{"formula": "fcc Rh(111)/B/fcc Rh(111) junction with 7.1 B atoms per nm²", "case": "listed bottom first, close-packed rows parallel across the junction, the two leads twinned", "xc": "RPBE", "remark": "the same calculation in r2SCAN missed its lab check; an idealized interface", "work of separation at the weakest cut [J m⁻²]": 3.27}
{"formula": "bcc Mo(110)/O/bcc Mo(110) junction with 10.7 O atoms per nm²", "case": "stacking from bottom to top, close-packed rows parallel", "xc": "r²SCAN", "remark": "this method missed its lab check; an idealized interface", "work of separation at the weakest cut [J m⁻²]": 1.89}
{"formula": "the Σ33 (714)[11-2] symmetric tilt grain boundary in fcc Cu", "xc": "GGA-PBEsol", "remark": "not checked against measurements", "separation energy [J m⁻²]": 3.10}
{"formula": "Σ59 (7-13)[11-2] symmetrical tilt grain boundary in face-centered cubic aluminum", "xc": "GGA-PBEsol", "remark": "not checked against measurements", "separation energy [J m⁻²]": 1.82}
{"formula": "Σ13 (431)/[-111] symmetric tilt boundary in a bcc tungsten bicrystal", "xc": "r²SCAN", "remark": "not checked against measurements", "separation energy [J m⁻²]": 5.02}
{"formula": "Σ25(430) STGB (rotation axis [001]) in face-centered cubic Ir", "xc": "r²SCAN", "remark": "not checked against measurements", "separation energy [J m⁻²]": 4.66}